Calculated properties

| crystal | symmetry | case | functional | remark | ¹⁷⁷Hf HFC principal value A_ii (lowest in magnitude) [MHz] | intermediate-magnitude principal value of the ¹⁷⁷Hf hyperfine tensor [MHz] | hafnium-177 hyperfine interaction tensor eigenvalue farthest from zero [MHz] |
|---|---|---|---|---|---|---|---|
| polar orthorhombic HfO2 | Pca2_1 | tungsten replacing hafnium, charge -1, spin 3/2, about C1 symmetry, nucleus: Hf with 7 O at 2.05 to 2.22 Å, 3.4 Å from the atom with the most spin | hybrid DFT (HSE06) | hardly checked against measurements for such a metal; the electron may be partly the host's own; the isotropic part lacks core polarization | 8.47 | 8.97 | 9.27 |